DFT results

Task: estimate the HSE06 hybrid DFT result for a Pd-for-Pb substitution (PdPb) in Pb₂ZrTiO₆ [R3m] (lattice site of multiplicity 3 and Wyckoff letter a, bonded to 9 O, bond lengths averaging 2.77 Å).
Answer: r_min(Pd–O), charge state q = -1 2.20 Å, distance of the Pd atom from the lattice site, charge -1 1.42 Å, r_min(Pd–O), charge state q = -2 2.09 Å and distance of the Pd atom from the lattice site, charge -2 1.42 Å

Q: What does DD-RSH-CAM give for interstitial Pd (Pdᵢ) in alpha-quartz GeO₂ [P3₁21]?
A: The r_min(Pd–O), charge state q = -2 is 2.21 Å.

Task: estimate the HSE06 hybrid DFT result for interstitial Pd (Pdᵢ) in YAG (Y₃Al₅O₁₂) [Ia-3d].
Answer: r_min(Pd–O), charge state q = +4 1.95 Å, r_min(Pd–O), charge state q = +3 1.89 Å, r_min(Pd–O), charge state q = +2 1.90 Å, r_min(Pd–O), charge state q = +1 1.95 Å and r_min(Pd–O), charge state q = 0 1.97 Å